DFT results

When Ca4MnFe3O10 in #14 is calculated with r2SCAN+U, the atomic volume is 12 A^3/atom.